Computed values

Formula & Symmetry & Method & Volume [Å³/atom] \\
\hline
Ca-Au-Zn compound CaAu$_{2}$Zn$_{2}$ & I4/mmm & r²SCAN & 20.1 \\
lithium barium lanthanum telluride LiBaLaTe$_{3}$ & Cmcm & r2SCAN+rVV10 & 34.5 \\
magnesium tungsten nitride Mg$_{2}$WN$_{3}$ & C2/c & r²SCAN & 11.8 \\
silver telluride AgTe$_{5}$ & Cmcm & r2SCAN+rVV10 & 29.4 \\
cerium rhodium oxide CeRh$_{2}$O$_{5}$ & Pnma & r²SCAN & 11.4 \\
indium niobium sulfide InNb$_{4}$S$_{8}$ & P6$_{3}$/mmc & r²SCAN & 19.9 \\
SrCuAu4Ga2 & R-3m & r²SCAN & 19.6 \\
barium gold antimonide Ba$_{2}$AuSb & Fm$\bar{3}$m & r2SCAN+rVV10 & 34.4 \\